DFT results

- free-standing (110) slab of monoclinic (P21/c) ZrO2 with 8 cation layers, 3 NH3 adsorbed on each surface per 39 Å² cell: LDA on r2SCAN+rVV10 geometries (remark: not checked against measurements) specific surface energy (mean of both faces, relative to the crystal and free NH3 at 0 K) 0.02 J/m², total energy referenced to the bulk monoclinic (P21/c) crystal and isolated NH3 molecules at T = 0 K 7.3 meV per cation, reaction energy per NH3 taken up by the bare film (negative if exothermic) -1.234 eV
- Pca2_1 HfO2 (010) slab in vacuum (8 cation layers), c-axis polarization, substitution of 2 F for one O on both sides of the slab (2 per side, cell area 26 Å²): HSE06 on r2SCAN+rVV10 geometries (remark: not checked against measurements) specific surface energy (mean of both faces, relative to the crystal and free HF and H2O at 0 K) -1.03 J/m², relative energy (references: monoclinic P21/c bulk, free HF and free H2O, 0 K) -139.1 meV per cation, energy of the uncleaved crystal above the bulk monoclinic phase (space group P21/c) 72.4 meV per cation, total-energy change per oxygen atom of the bare film replaced by 2 F, with uptake of HF and release of H2O (exothermic if negative) -2.429 eV, magnitude of the vacuum-level offset between the two faces 0.00 eV, ionization potential change ΔI compared with the bare slab (bulk valence band top to vacuum level, both faces averaged) -0.04 eV
- free-standing (-111) slab of monoclinic (P21/c) Hf0.5Zr0.5O2 with 3 cation layers, hafnium planes alternating with zirconium planes, each surface having 4 oxygen atom(s) per 44 Å² cell replaced with 2 fluorine atoms apiece: LDA on r2SCAN+rVV10 geometries (remark: not checked against measurements) specific surface energy (mean of both faces, relative to the crystal and free HF and H2O at 0 K) -1.20 J/m², relative energy (references: monoclinic P21/c bulk, free HF and free H2O, 0 K) -549.3 meV per cation, total-energy change per oxygen atom of the bare film replaced by 2 F, with uptake of HF and release of H2O (exothermic if negative) -1.746 eV, magnitude of the vacuum-level offset between the two faces 0.02 eV
- freestanding (10-10)-oriented α-Al2O3 (corundum structure, R-3c) film 9 cation layers thick, Miller indices referred to a 4.8 × 4.8 × 13.0 Å cell, clean surface: PBEsol on r2SCAN+rVV10 geometries (remark: not checked against measurements) specific surface energy (mean of both faces) 2.30 J/m², energy relative to the bulk α (corundum, R-3c) phase 490.7 meV per cation, magnitude of the vacuum-level offset between the two faces 0.00 eV
- Cu (Fm-3m), (775) surface, unreconstructed, vicinal to (111): RPBE on rescaled PBEsol geometries (remark: not checked against measurements) specific surface energy 1.18 J/m² [experiment: Cu (fcc, Fm-3m): mean surface energy = 1.75 J/m²]
- cobalt disilicide (CoSi2), (153) surface, fluorite-type, no reconstruction, stoichiometric stepped surface with (111) terraces ending in a full Si-Co-Si layer, edge termination ranked second in stability by PBEsol at the midpoint of the chemical potential range, minimum coordination number 5 (on Si): DFT (PBEsol) (remark: not checked against measurements) specific surface energy 2.27 J/m²
- freestanding (001) film of orthorhombic TiO2 (brookite, space group Pbca) with a thickness of 3 cation layers, Miller indices referred to a 9.2 × 5.4 × 5.1 Å cell, clean surface: PBEsol on r2SCAN+rVV10 geometries (remark: not checked against measurements; it may have no barrier to the lower form; only metastable) specific surface energy (mean of both faces) 1.18 J/m², magnitude of the vacuum-level offset between the two faces 0.00 eV
- ruthenium aluminide (RuAl) (#221), (430) surface, unreconstructed stepped surface with (110) terraces, edge termination favoured by PBEsol at midpoint chemical potentials, minimum coordination number 8 (on Al), Al-enriched by 0.5 atoms per period vs. bulk and terraces: RPBE on rescaled PBEsol geometries (remark: not checked against measurements) specific surface energy (chemical potentials midway between the pure elements' limits) 1.95 J/m²
- platinum silicide (PtSi) (#62), (101) surface, outer planes as cut: Si/Pt2/Pt/Pt at depths of 0.0/0.2/1.7/1.8 Å, axes: 5.7 × 3.6 × 6.0 Å: optB88-vdW//rev-vdW-DF2 (remark: not checked against measurements) specific surface energy (at mid-range chemical potentials) 1.61 J/m²